First-principles data

Compound & Space group & System & Functional & Result \\
\hline
ordered Rb$_{0.5}$K$_{0.5}$SbS$_2$ & C2 & (100) surface plane, 15.2 Å film & DFT (r2SCAN) & conduction band minimum below the vacuum level 2.65 eV \\
Ag4 Bi1 Sb1 & F$\bar{4}$3m & - & TM & electronic DOS in a window of about ±0.4 eV centered on the Fermi energy 0.385 states/eV per atom \\